At the r²SCAN level, tetragonal Al$_2$BeS$_4$ [I$\bar{4}$] shows a volume per atom of 19.1 Å³/atom.
At the r²SCAN level, tetragonal Ni$_2$HfB$_2$ [I4/mmm] shows a formation enthalpy of -0.68 eV atom⁻¹.
According to r2SCAN+rVV10, monoclinic AlLiSbI$_7$ [P2$_1$] has a formation enthalpy of -0.70 eV atom⁻¹.
According to r2SCAN+U, monoclinic Mn$_2$CuF$_6$ [P2] has a theoretical density of 4.31 g cm⁻³ and an E$_{compound}$ − E$_{competing}$ phases of 41 meV atom⁻¹.
According to r2SCAN+U, orthorhombic FeF$_3$ [Pnma] has a highest magnetic moment on any atom of 4.08 Bohr magnetons, a magnetisation μ$_{0M}$ of 0.00 T and a min(E$_{non}$-FM) − E$_{FM}$ of -141 meV per magnetic atom. In the lab, FeF3 (R-3c) shows a saturation magnetisation of 0.004 T (300 K). In the lab, FeF3 (pyrochlore, Fd-3m) shows an ordered moment of 3.32 μB (for Fe, neutron diffraction).
According to GGA-PBE, cubic Ga$_2$Ir$_6$B [Fm$\bar{3}$m] has a formation enthalpy of -0.15 eV atom⁻¹.
At the r²SCAN level, BiW3O9 [P6/mmm] shows a theoretical density of 8.36 g cm⁻³, an E$_{compound}$ − E$_{competing}$ phases of 75 meV atom⁻¹, an energy of cohesion of 6.05 eV atom⁻¹ and a Fermi-level density of states of 0.44 per eV per atom.
At the r²SCAN level, Co3Ni2Be5 [P4/mmm] (no spin) shows a calculated band gap of 0.00 eV.